- CsIr2Sb2 in I4/mmm: r2SCAN+rVV10 CIE 1976 lightness 71, CIELAB a* (+ red, − green) -5, color parameter b* 5, CIELAB chroma C* 7
- hexagonal Sr5(AsO4)3(O2) in No. 176: r2SCAN enthalpy of formation -2.39 eV atom⁻¹
- monoclinic Sc2AuSn in No. 11: r2SCAN (remark: metallic, and in good metals electrons carry most of the heat) K/μ 2.22, longitudinal sound velocity 4.27 km s⁻¹, transverse sound velocity 2.27 km s⁻¹, average speed of sound 2.53 km s⁻¹, T_Debye 269 K, minimum lattice thermal conductivity 0.62 W m-1 K-1
- monoclinic YSeS in No. 14: r2SCAN DOS(E_F) 0.060 per eV per atom
- monoclinic Rb2PbGeBr6 in No. 14: r2SCAN+rVV10 EFG tensor eigenvalue V_zz for Ge 0.61 ×10²¹ V/m², (V_xx − V_yy)/V_zz at the Ge site 0.35, Ge quadrupolar coupling constant C_Q (absolute value) 2.89 MHz, highest Ge NQR frequency 0.476 MHz
- trigonal PbYInCl6 in No. 163: r2SCAN+rVV10 mean Bader charge on lead atoms 1.35 e, mean Bader charge on yttrium atoms 2.17 e, mean Bader charge on indium atoms 0.85 e, mean Bader charge on chlorine atoms -0.73 e
- Zn2InAs2 in P-3m1: r2SCAN N_3d(E_F) of Zn in states/(eV·Zn atom) 0.007, N_5s(E_F) of In in states/(eV·In atom) 0.37, N_5p(E_F) of In in states/(eV·In atom) 0.058, N_4s(E_F) of As in states/(eV·As atom) 0.013, N_4p(E_F) of As in states/(eV·As atom) 0.25
- tetragonal SrZn2Sn2 in No. 129, 119Sn nuclear gamma resonance (NGR) spectrum: r2SCAN average isomer shift relative to CaSnO3 or SnO2 2.02 mm/s